* BrMoN (space group P-6m2): rev-vdW-DF2 electronic density of states near the Fermi level (within about 0.2 eV) 0.877 states/eV per atom
* C2ScTlZn (space group P-4m2): r²SCAN (remark: doubtful) electronic density of states near the Fermi level (within about 0.2 eV) 0.121 states/eV per atom
* C2N3Ti5 (space group R-3m), -3% biaxial strain in the (0001) plane: GGA-PBE electronic density of states near the Fermi level (within about 0.2 eV) 0.312 states/eV per atom
* Hf3O6Sr (space group P4/mmm), on the lattice of SrTi3O6: PBEsol+U electronic density of states near the Fermi level (within about 0.2 eV) 0.450 states/eV per atom